Calculated properties

With SevenNet-0 (machine-learned potential), we obtain for CuAgAsO<sub>4</sub> in #82 (+3% shear, axes [100] and [001]) a lowest optical phonon frequency at Γ (imaginary shown as negative) of 20.59 cm-1.
With DFT-LDA, we obtain for TiSe in P63/mmc (-1% uniaxial strain along [0001]) a lowest optical phonon frequency at Γ (imaginary shown as negative) of 179.9 cm-1.
With HISS, we obtain for Z-phase TaCrN in P4/nmm a lowest optical phonon frequency at Γ (imaginary shown as negative) of 118.4 cm-1.
Calculations on GaPt<sub>2</sub>TiCa in #119 with HSE06 hybrid DFT yield a lowest optical phonon frequency at Γ (imaginary shown as negative) of 95.08 cm-1.
With DFT (PBEsol), we obtain for ZnMg<sub>4</sub>O<sub>5</sub> in #71 a lowest optical phonon frequency at Γ (imaginary shown as negative) of 135.5 cm-1, a one-third of the trace of the high-frequency dielectric tensor of 3.532, a Tr(κ<sub>L</sub>)/3 at room temperature of 18.29 W m⁻¹ K⁻¹, an average κ<sub>L</sub> at room temperature (isotopically pure) of 18.98 W m⁻¹ K⁻¹ and an orientationally averaged refractive index in the long-wavelength limit of 1.879.
Calculations on PtIrW<sub>2</sub> in #47 with PET-OMat-S (machine-learned potential) yield a lowest optical phonon frequency at Γ (imaginary shown as negative) of 102.3 cm-1.
With DFT (PBEsol), we obtain for In2GaN3 in P-3m1 (-1% biaxial strain in the (0001) plane) a lowest optical phonon frequency at Γ (imaginary shown as negative) of 109.5 cm-1, a Tr(κ<sub>L</sub>)/3 at room temperature of 4.892 W m⁻¹ K⁻¹, a κ<sub>L</sub> (⊥ c, 300 K) of 4.726 W m⁻¹ K⁻¹, a c-axis component of the lattice thermal conductivity tensor at room temperature of 5.224 W m⁻¹ K⁻¹ and an average κ<sub>L</sub> at room temperature (isotopically pure) of 4.898 W m⁻¹ K⁻¹.
Calculations on CoZr<sub>2</sub>Si<sub>2</sub> in #12 ([010] axis strained uniaxially by +0.8%) with DFT (PBEsol) yield a lowest optical phonon frequency at Γ (imaginary shown as negative) of 120.4 cm-1.
With DFT (PBEsol), we obtain for BaKAs in #216 a lowest optical phonon frequency at Γ (imaginary shown as negative) of 105.8 cm-1 and a birefringence (n<sub>e</sub> − n<sub>o</sub>) of 0.000.
With PET-OMat-S (machine-learned potential), we obtain for TaMo<sub>2</sub>TiSi<sub>4</sub> in #25 a lowest optical phonon frequency at Γ (imaginary shown as negative) of 56.29 cm-1.
With SevenNet-0 (machine-learned potential), we obtain for MoNiAl in P-6m2 a lowest optical phonon frequency at Γ (imaginary shown as negative) of 18.03 cm-1.
Calculations on Ni<sub>2</sub>Ti in #227 ([001] axis strained uniaxially by +0.8%) with DFT (PBEsol) yield a lowest optical phonon frequency at Γ (imaginary shown as negative) of -39.52 cm-1.
With DFT (PBEsol), we obtain for BiLi<sub>2</sub>NaI<sub>6</sub> in #146 a lowest optical phonon frequency at Γ (imaginary shown as negative) of 37.46 cm-1, a one-third of the trace of the high-frequency dielectric tensor of 5.221, an orientationally averaged refractive index in the long-wavelength limit of 2.285 and a birefringence (n<sub>e</sub> − n<sub>o</sub>) of -0.035.
Calculations on FeCuBaYO<sub>5</sub> in #99 with r2SCAN meta-GGA (remark: not the ground state) yield a lowest optical phonon frequency at Γ (imaginary shown as negative) of 90.26 cm-1.
Calculations on Ir<sub>4</sub>CaSrGe<sub>4</sub> in #65 ((001) in-plane biaxial strain of +1.5%) with DFT (PBEsol) yield a lowest optical phonon frequency at Γ (imaginary shown as negative) of 73.92 cm-1.
With DFT (PBEsol), we obtain for AlCuMo in #107 a lowest optical phonon frequency at Γ (imaginary shown as negative) of 143.2 cm-1.